Simulation summary

TM run on cubic SnTe, +1% uniaxial strain parallel to [111] finished: reflectance at 589 nm = 70.90 %, index of refraction at 589 nm = 3.069, Im(ñ) at 589 nm = 5.062, index of refraction at 193 nm = 1.301, Im(ñ) at 193 nm = 2.256 [experiment: unstrained SnTe (Fm-3m): refractive index = 6.5]
r2SCAN run on Fe3 O8 Pb2 Y1 (P4/mmm, #123), fixed Ba₂YFe₃O₈ cell finished: near-Fermi-level density of states (DOS, window half-width ≈ 0.4 eV) = 0.183 states/eV per atom, spin polarisation in the vicinity of the Fermi level = -56.46 %, maximum site-projected spin moment = 4.083 μB
r2SCAN run on ordered HgGa₀.₅Al₀.₅Cl₂ (Cm, #8) finished: shear sound speed (polycrystalline) = 0.970 km s⁻¹, θ_D from elastic constants = 104.9 K
PBEsol run on Co2 Ga5 Ru3 (R3̄m, #166), fixed Ru₃Co₂Al₅ cell finished: average nearest-neighbor distance = 2.506 Å, average distance from the Ga site to the atoms in its nearest-neighbour shell = 2.622 Å
r2SCAN run on Ba1 Na2 Pb2 Te4 (C2/m, #12) (remark: doubtful: it includes the strain energy of another functional's geometry) finished: formation energy per atom = -0.93 eV atom⁻¹
r2SCAN+rVV10 run on Fe1 Pd1 S2 (P6̄m2, #187) finished: average volume per atom = 15.7 Å³ per atom
vdW-DF-cx run on Ag2 Ba1 Pd1 (Cmcm, #63) finished: near-Fermi-level density of states (DOS, window half-width ≈ 0.2 eV) = 0.364 states/eV per atom
MS0 run on Hf4CB (I41md) finished: near-Fermi-level density of states (DOS, window half-width ≈ 0.4 eV) = 0.697 states/eV per atom
SOGGA run on Co2 Ta1 Ti1 (Pmmm, #47), P4/mmm site ordering finished: near-Fermi-level density of states (DOS, window half-width ≈ 0.4 eV) = 1.389 states/eV per atom, energy per atom referenced to the Pmmm atomic arrangement = 4.699 meV per atom
LDA run on ordered TaReS₀.₅Te₃.₅ (P3m1, #156) finished: near-Fermi-level density of states (DOS, window half-width ≈ 0.4 eV) = 0.766 states/eV per atom, maximum site-projected spin moment = 0.000 μB
MACE-MPA-0 (machine-learned potential) run on Al3 Co2 Cu2 Pt1 (Pmm2, #25) (remark: without LO-TO splitting) finished: highest-frequency Γ mode without LO–TO splitting = 350 cm^-1
r2SCAN+rVV10 run on Hg1 Li1 P1 S4 (I4̄, #82) finished: average volume per atom = 23.0 Å³ per atom
PBEsol run on Au4 Ce1 Ga1 Zn1 (I4̄m2, #119) finished: average volume per atom = 18.3 Å³ per atom
TM run on Ba1 Co1 La2 (R3̄m, #166) finished: formation energy per atom = 0.07 eV atom⁻¹
HSE06+D3(BJ) run on Nb1 S2 (R3̄m, #166), -2% uniaxial strain parallel to [112̄0] finished: near-Fermi-level density of states (DOS, window half-width ≈ 0.2 eV) = 0.443 states/eV per atom, mean carrier speed at the Fermi energy = 5.775 10⁵ m/s, E(ε) − E(0) = 4.410 meV per atom, uniaxial tensile stress (negative in compression) = -3.827 GPa
rev-vdW-DF2 run on Mg2 O7 Ta2 (C2/m, #12), -1.5% uniaxial strain parallel to [100] finished: hole effective mass (harmonic mean over directions) = 1.608 m0
PET-OMat-S (machine-learned potential) run on Cu1 Ga1 Mg1 Ti1 (Pmmm, #47) finished: VRH shear modulus G = 45.99 GPa, E_Hill = 117.7 GPa, Poisson's ratio (Hill) = 0.280, polycrystalline longitudinal sound velocity = 5.270 km s⁻¹, shear sound speed (polycrystalline) = 2.915 km s⁻¹, θ_D from elastic constants = 385.7 K
PBEsol run on ordered Li₂BiAlSe₁.₅S₂.₅ (P1, #1) finished: average electron effective mass = 0.54 m0
r2SCAN+rVV10 run on Ge1 Rh1 Sc1 (P6̄2m, #189), -0.8% uniaxial strain parallel to [112̄0] finished: average volume per atom = 16.2 Å³ per atom
PET-MAD-S 1.6+D3(BJ) (machine-learned potential) run on C₄H₄N₈ (P2₁/c, #14) finished: lowest zone-center optical phonon frequency (negative if imaginary) = 47.01 cm^-1
HSE06 run on TaPt6Pb (P4/mmm) finished: near-Fermi-level density of states (DOS, window half-width ≈ 0.2 eV) = 0.395 states/eV per atom
PBEsol+DMFT run on Fe2 Mn1 (Immm, #71) (remark: not the ground state) finished: largest local d moment surviving at long times in the paramagnet = 0.698 μB, largest instantaneous d-shell magnetic moment = 2.181 μB, quasiparticle mass renormalization = 1.971
rev-vdW-DF2 run on Re1 S6 V2 (Cm, #8) finished: near-Fermi-level density of states (DOS, window half-width ≈ 0.2 eV) = 0.436 states/eV per atom
PBEsol run on Al2 S4 Sr1 (I422, #97) finished: VRH shear modulus G = 25.00 GPa, E_Hill = 62.05 GPa, C11 = 61.60 GPa, C12 = 22.22 GPa, C13 = 20.07 GPa